First-principles data

Within r²SCAN, fluorine interstitial in a-Ga2O3 (at a site where it rests at charge -1 as a fluoride ion, with F bonded to Ga at 1.97 Å, Ga at 2.26 Å, Ga at 2.32 Å, Fermi level at the conduction band minimum, against ½F2) (remark: a learned potential made the glass; not checked against measurements; one site in one model) is found to have a charged-state formation energy (q = -1) of -3.30 eV. Within HSE06, Si_Hf defect near the interface between amorphous HfO2 and the amorphous InGaZnO4 beneath it (2.5 Å into the amorphous HfO2 from interface 2, at a site bonded to 6 O, Fermi level at the VBM of amorphous InGaZnO4, against Si and hcp Hf) (remark: one site in one model; includes a wider rearrangement of the stack; a hybrid's energy for a metal is a doubtful reference; not checked against measurements) is found to have a ΔH_f (q = +2) of -0.65 eV, a ΔH_f (q = +1) of 1.36 eV and a ΔH_f (q = 0) of 2.25 eV. Within HISS, fluorine interstitial in a-InGaZnO4 (at a site where it rests at charge -1 as a fluoride ion, with F bonded to In at 2.12 Å, In at 2.12 Å, Fermi level at the conduction band minimum, against ½F2) (remark: a learned potential made the glass; not checked against measurements; one site in one model) is found to have a charged-state formation energy (q = -1) of -4.26 eV. an O vacancy in amorphous In-Zn oxide (In:Zn = 5:1) (mean over 9 sites with 4 In around the O site, Fermi level at the conduction band minimum, against ½O2) was studied in HSE06 (remark: a learned potential made the glass; not checked against measurements), where its charged-state formation energy (q = +2) equals 1.84 eV. nitrogen substituting for oxygen in amorphous gallium zinc oxide with Ga:Zn = 5:1 (at an O site originally bonded to Ga at 1.84 Å, Ga at 1.86 Å, Zn at 2.03 Å, Fermi level at the conduction band minimum, against ½N2 and ½O2) was studied in r²SCAN (remark: a learned potential made the glass; not checked against measurements, and a related check on crystals missed; a single hole may be bound too weakly; one site in one model), where its charged-state formation energy (q = 0) equals 4.49 eV. a C vacancy near the interface of SiO2 on 4H-SiC(11-20) (0.8 Å into the 4H-SiC from interface 2, at a site bonded to 1 O + 3 Si, Fermi level at the VBM of 4H-SiC, against graphite) was studied in HISS (remark: one site in one model; the defect moves or rebonds away from this site; includes a wider rearrangement of the stack; not checked against measurements), where its ΔH_f (q = 0) equals 0.17 eV. Si-terminated PtSi(011) slab (axes b < a < c) carrying adsorbed SiI was studied in r²SCAN+rVV10//rev-vdW-DF2 (remark: the same calculation in rev-vdW-DF2 missed its lab check; some starts fell apart, so it may be short-lived), where its formation energy E_f with respect to gaseous SiH4, HI and H2 equals -1.29 eV. an O vacancy in amorphous In-Ga oxide (In:Ga = 1:2) (mean over 6 sites with 3 Ga around the O site, Fermi level at the conduction band minimum, against ½O2) was studied in HSE06 (remark: a learned potential made the glass; not checked against measurements; some of its traps are shallow in r2SCAN, and may ionise in a larger cell), where its charged-state formation energy (q = 0) equals 3.80 eV. a-In-Ga-Zn-O (In:Ga:Zn = 4:1:1) containing an O_i defect (at a site where it rests at charge 0 as a peroxide ion, with O bonded to In at 2.22 Å, In at 2.30 Å, In at 2.30 Å, and O bonded to In at 2.16 Å, In at 2.17 Å, Fermi level at the conduction band minimum, against ½O2) was studied in DD-PBE0 (remark: a learned potential made the glass; not checked against measurements, and a related check on crystals missed; one site in one model; includes a lasting rearrangement of the glass), where its charged-state formation energy (q = 0) equals 0.59 eV and its charged-state formation energy (q = -2) equals -1.21 eV. V_O near the a-HfO2/a-InGaZn4O7 interface (2.0 Å into the amorphous InGaZn4O7 from interface 2, at a site bonded to 1 Ga + 1 In + 2 Zn, Fermi level at the VBM of amorphous InGaZn4O7, against O2 molecules) was studied in r²SCAN (remark: one site in one model; includes a wider rearrangement of the stack; not checked against measurements), where its ΔH_f (q = 0) equals 3.87 eV. Cl_O in amorphous In-Ga-Zn-O (In:Ga:Zn = 1:3:6) (at an O site originally bonded to Ga at 1.82 Å, Ga at 1.83 Å, Zn at 1.98 Å, Fermi level at the conduction band minimum, against ½Cl2 and ½O2) was studied in r²SCAN (remark: a learned potential made the glass; not checked against measurements; one site in one model), where its charged-state formation energy (q = +1) equals 2.64 eV. Mo(N(CH3)2)3 adsorbed on Mo/N-terminated β-Mo2N(001) was studied in RPBE//rev-vdW-DF2 (remark: the same calculation in rev-vdW-DF2 missed its lab check), where its formation energy (reference phases: Mo(s), CH4(g), NH3(g), H2(g)) equals 6.54 eV. Within RPBE//rev-vdW-DF2, CH3C(C)O on MnP-type RhSi(011), Si-terminated, in the b < a < c axis setting (remark: the same calculation in rev-vdW-DF2 missed its lab check) is found to have a formation energy E_f with respect to gaseous CH4, H2O and H2 of 4.18 eV. Within rev-vdW-DF2, adsorbed N atom on F-precovered Ru(0001), F precoverage 11.8 × 10¹⁴ cm⁻² (1.02 nm² cell) (remark: this method missed its lab check on clean surfaces) is found to have a formation energy relative to NH3(g) and H2(g) of 0.64 eV and a shift in adsorption energy vs. the clean surface (positive if weaker) of 1.01 eV. Within r²SCAN, F on O's site in amorphous In-Ga-Zn oxide (In:Ga:Zn = 4:2:3) (at an O site originally bonded to Ga at 1.82 Å, Zn at 1.97 Å, Zn at 2.02 Å, In at 2.26 Å, Fermi level at the conduction band minimum, against ½F2 and ½O2) (remark: a learned potential made the glass; not checked against measurements; one site in one model) is found to have a charged-state formation energy (q = +1) of -1.00 eV. Ni(acac) adsorbed on Si-terminated NiSi2(111) (acac: acetylacetonate) was studied in r²SCAN+rVV10//rev-vdW-DF2 (remark: the same calculation in rev-vdW-DF2 missed its lab check), where its formation energy (reference phases: Ni(s), CH4(g), H2O(g), H2(g)) equals 4.14 eV. Within optB88-vdW//rev-vdW-DF2, SiIN(CH3)2 adsorbed on the Si-terminated (10-11) surface of hexagonal MoSi2 (remark: the same calculation in rev-vdW-DF2 missed its lab check) is found to have a formation energy w.r.t. CH4(g), NH3(g), SiH4(g), HI(g) and H2(g) of -0.88 eV. Within RPBE//rev-vdW-DF2, the BNB/Mo(110) adsorption system (remark: the same calculation in rev-vdW-DF2 missed its lab check) is found to have a formation energy E_f with respect to gaseous BH3, NH3 and H2 of -2.61 eV. Within HISS, a-In-Ga-Zn-O (In:Ga:Zn = 10:1:1) containing an Cl_i defect (at a site where it rests at charge -1 as a chloride ion, with Cl bonded to In at 2.65 Å, In at 2.69 Å, In at 2.99 Å, In at 3.00 Å, Fermi level at the conduction band minimum, against ½Cl2) (remark: a learned potential made the glass; not checked against measurements; one site in one model) is found to have a charged-state formation energy (q = -1) of -1.16 eV. Within r²SCAN, V_O near the a-Al2O3/a-InGaZnO4 interface (6.4 Å into the amorphous InGaZnO4 from interface 1, at a site bonded to 2 In + 2 Zn, Fermi level at the VBM of amorphous InGaZnO4, against O2 molecules) (remark: one site in one model; not checked against measurements) is found to have a ΔH_f (q = 0) of 3.24 eV. CNH adsorbed on Al/Ir-terminated IrAl(110) was studied in optB88-vdW//rev-vdW-DF2 (remark: the same calculation in rev-vdW-DF2 missed its lab check), where its formation energy E_f with respect to gaseous CH4, NH3 and H2 equals 1.48 eV. SiI adsorbed on the (010) surface of NiSi with mixed Ni/Si termination (lattice parameters b < a < c) was studied in rev-vdW-DF2 (remark: this method missed its lab check), where its formation energy E_f with respect to gaseous SiH4, HI and H2 equals -1.90 eV. the CH3C(CH2)(CH3)N/W(110) adsorption system was studied in r²SCAN+rVV10//rev-vdW-DF2 (remark: the same calculation in rev-vdW-DF2 missed its lab check), where its formation energy E_f with respect to gaseous CH4, NH3 and H2 equals 1.11 eV. Al(CH3)F adsorbed on CoAl(110) exposing both Al and Co atoms was studied in rev-vdW-DF2 (remark: this method missed its lab check), where its formation energy (reference phases: Al(s), CH4(g), HF(g), H2(g)) equals -2.32 eV.